We ran HSE06 on a neutral Ti vacancy (site 3 of 3) in NbTi3O8 (space group Pmm2) (24-atom cell) and found that its electronic DOS in a window of about ±0.4 eV centered on the Fermi energy is 0.108 states/eV per atom.
We ran WC on NiRuSi (space group P3m1) and found that its electronic DOS in a window of about ±0.4 eV centered on the Fermi energy is 0.609 states/eV per atom.
When C<sub>5</sub>MoTi<sub>4</sub> (space group R-3m) is calculated with BEEF-vdW, the electronic DOS in a window of about ±0.4 eV centered on the Fermi energy is 0.279 states/eV per atom.
We ran HSE12 on Bi substituting for Sn in Au4In2SnSb (space group I4/mmm) (1 in 4) and found that its electronic DOS in a window of about ±0.4 eV centered on the Fermi energy is 0.343 states/eV per atom.
We ran PBEsol on NiPd<sub>3</sub>Sb<sub>8</sub> (space group R-3) and found that its electronic DOS in a window of about ±0.4 eV centered on the Fermi energy is 0.382 states/eV per atom, its VRH shear modulus G is 36.44 GPa, its Young's modulus (Voigt–Reuss–Hill average) is 97.06 GPa, its elastic stiffness constant C<sub>11</sub> is 141.1 GPa, its elastic stiffness constant C<sub>12</sub> is 72.32 GPa and its elastic stiffness constant C<sub>13</sub> is 75.42 GPa.
When Br substituting for Te (6-fold site) in Nb3Te4 (space group P63/m) (1 in 16) is calculated with r2SCAN, the electronic DOS in a window of about ±0.4 eV centered on the Fermi energy is 0.387 states/eV per atom.
We ran SG4 on AgCu<sub>3</sub>In (space group P-1) and found that its electronic DOS in a window of about ±0.4 eV centered on the Fermi energy is 0.304 states/eV per atom.
We ran vdW-DF2 on Cu<sub>3</sub>Pt (space group Pm-3m) and found that its electronic DOS in a window of about ±0.4 eV centered on the Fermi energy is 0.475 states/eV per atom.
When a neutral tungsten vacancy in Ni<sub>2</sub>W (space group P6/mmm) (36-atom supercell) is calculated with HSE06, the electronic DOS in a window of about ±0.4 eV centered on the Fermi energy is 0.642 states/eV per atom.
We ran r2SCAN+SOC on As<sub>5</sub>Ca<sub>8</sub>Se (space group I-4) and found that its electronic DOS in a window of about ±0.4 eV centered on the Fermi energy is 0.478 states/eV per atom.
We ran HSE06 on a neutral gold-on-titanium antisite defect (8-fold site) in ordered TiPdAuIn<sub>0.5</sub>Al<sub>0.5</sub> (space group P-4m2) (32-atom supercell) (remark: doubtful: the average over energy may be far from the value at the Fermi level itself, and can even change the other way) and found that its electronic DOS in a window of about ±0.4 eV centered on the Fermi energy is 0.370 states/eV per atom.
When a calcium atom occupying a barium lattice site in trigonal BaSi<sub>2</sub> (space group P-3m1) (doped with 16.7% calcium) is calculated with LDA, the electronic DOS in a window of about ±0.4 eV centered on the Fermi energy is 0.319 states/eV per atom.
When In substituting for Au in Au (space group Fm-3m) (1 in 27) is calculated with r2SCAN (remark: doubtful), the electronic DOS in a window of about ±0.4 eV centered on the Fermi energy is 0.320 states/eV per atom.
When a neutral zirconium vacancy in CuNiZr<sub>4</sub> (space group P4/mcc) (24-atom supercell) is calculated with r2SCAN+SOC, the electronic DOS in a window of about ±0.4 eV centered on the Fermi energy is 1.064 states/eV per atom.
We ran OFR2 on Cr<sub>5</sub>MgSe<sub>7</sub>Te (space group R3m) (remark: doubtful: the average over energy may be far from the value at the Fermi level itself, and can even change the other way) and found that its electronic DOS in a window of about ±0.4 eV centered on the Fermi energy is 0.298 states/eV per atom.
When Fe substituting for Pt (site 1 of 3) in Pt3Si (space group C2/m) (16.7% Fe) is calculated with PBEsol+SOC, the electronic DOS in a window of about ±0.4 eV centered on the Fermi energy is 0.587 states/eV per atom, the net spin magnetic moment per cell is 2.132 μ_B, the max. atomic spin moment m<sub>s</sub> is 2.061 μ_B and the maximum on-site orbital magnetic moment (absolute value) is 0.018 μ_B.
When SrCd6Zn4 (space group P-6m2) is calculated with PBEsol, the electronic DOS in a window of about ±0.4 eV centered on the Fermi energy is 0.285 states/eV per atom.
We ran r2SCAN on Cd substituting for Sn (4-fold site) in Ca2Pt4ZnSn3 (space group C222) (1 in 9) and found that its electronic DOS in a window of about ±0.4 eV centered on the Fermi energy is 0.462 states/eV per atom.
We ran r2SCAN+SOC on a copper atom occupying a tantalum lattice site (site 2 of 2) in IrTa (space group Pmma) (substitution level 1/12) and found that its electronic DOS in a window of about ±0.4 eV centered on the Fermi energy is 0.686 states/eV per atom.
We ran r2SCAN on L11-ordered AuCu and found that its electronic DOS in a window of about ±0.4 eV centered on the Fermi energy is 0.297 states/eV per atom.
We ran HISS on a neutral yttrium vacancy (6-fold site) in Si<sub>2</sub>Y<sub>3</sub> (space group P4/mbm) (30-atom supercell) and found that its electronic DOS in a window of about ±0.4 eV centered on the Fermi energy is 0.432 states/eV per atom.
When a chlorine atom occupying a selenium lattice site (site 1 of 2) in 3R-NbSe<sub>2</sub> (space group R3m) (substitution level 1/32) is calculated with LDA (remark: doubtful: the cells may differ in a second way, such as a distortion that only some of them made, so their differences needn't come from the stated change), the electronic DOS in a window of about ±0.4 eV centered on the Fermi energy is 0.674 states/eV per atom.
We ran HSE06 on AgAu<sub>3</sub> (space group Cmmm) (remark: doubtful) and found that its electronic DOS in a window of about ±0.4 eV centered on the Fermi energy is 0.225 states/eV per atom.
When Cu substituting for In (4-fold site) in Pt3In7 (space group Im-3m) (1 in 28) is calculated with HSEsol, the electronic DOS in a window of about ±0.4 eV centered on the Fermi energy is 0.225 states/eV per atom.
When Ge substituting for Al in CaGa3Al (space group I4mm) (1 in 9) is calculated with r2SCAN, the electronic DOS in a window of about ±0.4 eV centered on the Fermi energy is 0.224 states/eV per atom.
When a germanium atom occupying a tin lattice site in Cu<sub>2</sub>Sn (space group P4/nmm) (substitution level 1/8) is calculated with HSE06, the electronic DOS in a window of about ±0.4 eV centered on the Fermi energy is 0.260 states/eV per atom.
When Sc2Pt8As (space group P4/mmm) is calculated with r2SCAN, the electronic DOS in a window of about ±0.4 eV centered on the Fermi energy is 0.400 states/eV per atom.
When a tellurium atom occupying an iodine lattice site (5-fold site) in Ba<sub>4</sub>I<sub>4</sub>Po (space group C2/m) (substitution level 1/12) is calculated with HSE06, the electronic DOS in a window of about ±0.4 eV centered on the Fermi energy is 0.413 states/eV per atom.
When LaYP2 (space group R-3m) is calculated with HSE06, the electronic DOS in a window of about ±0.4 eV centered on the Fermi energy is 0.051 states/eV per atom.
We ran BEEF-vdW on a cadmium atom occupying a palladium lattice site (next to 2 Mg, 4 Mn and 6 Pd) in MgMn<sub>2</sub>Pd<sub>5</sub> (space group C2/m) (substitution level 1/20) and found that its electronic DOS in a window of about ±0.4 eV centered on the Fermi energy is 0.428 states/eV per atom, its electron spin polarization in an energy window around E<sub>F</sub> is 0.72 %, its net spin magnetic moment per cell is 0.241 μ_B and its max. atomic spin moment m<sub>s</sub> is 3.869 μ_B.
We ran rMS-RPBEl on CsCl-type CoSi and found that its electronic DOS in a window of about ±0.4 eV centered on the Fermi energy is 0.536 states/eV per atom, its electron spin polarization in an energy window around E<sub>F</sub> is -62.42 % and its max. atomic spin moment m<sub>s</sub> is 0.884 μ_B.
We ran r2SCAN+SOC on W substituting for Ti (site 1 of 2) in γ-Ti3O5 (space group C2/c) (16.7% W) (remark: doubtful: a missing or small moment may come from starting with too little spin, or none) and found that its electronic DOS in a window of about ±0.4 eV centered on the Fermi energy is 0.438 states/eV per atom.